Q: What does GGA-PBEsol give for a neutral Cu vacancy defect (Vac(Cu)) in ZrNi4Cu (space group F-43m) (24-atom supercell)?
A: The density of states within about 0.4 eV of the Fermi level is 0.760 states/eV per atom.

Q: What does GGA-PBEsol give for Ag7Al3 (space group Pm) (remark: doubtful)?
A: The density of states within about 0.4 eV of the Fermi level is 0.248 states/eV per atom.